1. Ba2EuO4 in I4/mmm: r²SCAN on-site magnetic moment m_Eu 5.67 μ_B
2. W2Cr in Cmcm: r²SCAN shear elastic modulus 146 GPa, Young modulus 377 GPa, Poisson's ratio 0.29, mass per unit volume 16 g/cm^3, K 301 GPa, universal anisotropy index (5G_V/GR + KV/KR − 6) 0.07